Simulation summary

1. Ga2 La1 O6 Y1 in P4/mmm, pressure: 4 GPa: PBE0@PBE calculated smallest valence-to-conduction band gap at the same k-point 6.052 eV
2. C6 Ge1 Si5 in P3m1, (0001) in-plane biaxial strain of -1.5%: HSE06@PBE calculated smallest valence-to-conduction band gap at the same k-point 4.153 eV
3. TiCl4 in P2/c, -2.4% biaxial strain in the (001) plane: DFT (LDA) calculated smallest valence-to-conduction band gap at the same k-point 2.360 eV
4. Sc2O2S (scandium oxysulphide) in P63/mmc: HSEsol calculated smallest valence-to-conduction band gap at the same k-point 3.721 eV